* the reaction MoCp(CO)(NO)* → MoCp(NO)* + CO* on Mo(110): harmonic transition-state theory on r2SCAN+rVV10//rev-vdW-DF2 (remark: the same calculation in rev-vdW-DF2 missed its lab check on barriers) log10 of the forward rate constant in s⁻¹ (200 °C) 2.4, log10 of the forward rate constant in s⁻¹ (300 °C) 4.3, log10 of the forward rate constant in s⁻¹ (400 °C) 5.7, log10 of the backward rate constant in s⁻¹ (300 °C, per site at unit coverages) 10.5
* reaction Ru(C2H5)Cp(CO)2* → RuCp(CO)2* + C2H5* on Ru(0001) precovered with 10.1 O per nm², 1.59 nm² surface supercell: harmonic transition-state theory on RPBE//rev-vdW-DF2 (remark: may be too fast, as any rise to the separated fragments isn't counted; the reactant is unbound in this method, so this means little) log10 of the forward rate constant in s⁻¹ (200 °C) 13.0, log10 of the forward rate constant in s⁻¹ (300 °C) 13.1, log10 of the forward rate constant in s⁻¹ (400 °C) 13.1